Calculated properties

## HfZrSe4 (space group C2/m), sheet, 1 layer
LDA results
cleavage energy: 0.31 J/m²

## (100) tetragonal ordered Mg₀.₂Hg₀.₈Te surface (space group I4̄m2), 4.6 Å thick layer
r2SCAN+rVV10 results
calculated smallest direct gap: 1.594 eV

## (110) L10 CoPt surface, 3.8 Å thick layer
r²SCAN results
density of states within about 0.2 eV of the Fermi level: 0.922 states/eV per atom
spin polarisation near the Fermi level: -68.18 %
largest spin moment on one atom: 2.269 μB

## TiNbSi4 (space group F222), (110) surface, 6.2 Å film
PBEsol results
surface energy: 2.69 J/m²